Computed values

Compound & Space group & Theory & Remark & Sc$_2$O$_3$–Ga$_2$O$_3$ mixing energy (R$\bar{3}$ endmembers as reference) [meV/atom] \\
\hline
rhombohedral Sc$_3$GaO$_6$ & R$\bar{3}$, #148 & DFT-LDA & doubtful: it includes the strain energy of another functional's geometry & 20.13 \\
ScGaO3 & R-3 & SCAN & doubtful: it includes the strain energy of another functional's geometry & 31.28 \\